Computed values

compound & space group & system & method & result \\
\hline
Nb6Co7 & R-3m & on the lattice of Nb6Pd7 & r2SCAN & density of electronic states g(E) within roughly 0.4 eV on either side of the Fermi level 1.088 states/eV per atom; spin polarization near the Fermi level -8.89 %; maximum local spin moment 2.092 Bohr magnetons \\
Sc2TiO5 & Cmcm & +1.6% biaxial strain in the (001) plane & HSE06 & calculated minimum direct band gap 4.861 eV \\
orthorhombic Ge1 Ni2 Si1 & Pmc2$_1$ & +1.6% [100] uniaxial strain, lateral dimensions fixed & PBEsol & calculated band-gap energy 0.0 eV \\
monoclinic TiPtTe$_4$ (titanium platinum telluride) & P2/m & - & OFR2 & density of electronic states g(E) within roughly 0.2 eV on either side of the Fermi level 0.559 states/eV per atom \\
tetragonal Ca$_3$In$_2$O$_6$ (calcium indium oxide) & I4/mmm & under 3 GPa & r2SCAN & median optical transition energy E$_{med}$ 7.983 eV \\
trigonal Zn$_2$NiO$_3$ (zinc nickel oxide) & P-3m1 & - & SevenNet-l3i5 (machine-learned potential) & bulk elastic modulus 180 GPa \\
trigonal Br1 Co1 Te1 & P3m1 & with the lattice vectors of RhTeBr & vdW-DF2 & elastic tensor component C$_{33}$ 15.94 GPa; elastic tensor component C$_{44}$ 4.97 GPa; VRH Poisson's ratio 0.238 \\
tetragonal W$_3$Si$_2$ (tungsten silicide) & P4/mbm & +2% isotropic strain within the (001) plane & HSE06 & calculated band-gap energy 0.0 eV \\
hexagonal TiPt$_2$CoGe$_2$ (titanium platinum cobalt germanide) & P-6m2 & - & LDA & mean atomic volume 14 Å^3/atom \\
Mn2Pd3Ni & C2/m & - & MACE-MPA-0 (machine-learned potential) & heat of formation -0.2 eV atom⁻¹ \\
tetragonal Ca$_2$IrZnC (calcium iridium zinc carbide) & P4/mmm & under 10 GPa & HSE06 & calculated band-gap energy 0.0 eV \\
MnN & I4/mmm & - & BEEF-vdW & mean atomic volume 9 Å^3/atom \\